crystal & system & theory & remark & zirconium 3d5/2 core-electron binding energy shift (ΔCEBE) from the same level in the substrate [eV] \\
\hline
OH-terminated m-ZrO2(-111) (4.5 bridging OH nm⁻²) & surface Zr atom (bonded to 6 O, and to N of the adsorbate; 1.3 Å below the adsorbate-free surface's top heavy atom) beside the adsorbed product of the step O-H* + O-Zr(NMe2)3* → (O)2Zr(NMe2)2* + HNMe2 (earlier: Zr(NMe2)4 binds at O-H and loses NMe2 as HNMe2), coverage 0.75 per nm² & PBEsol ΔSCF on r²SCAN+rVV10 geometries & its lab check passed, but had no case like this; the product may have lower forms; less sure for a transition metal in a compound & -0.11 \\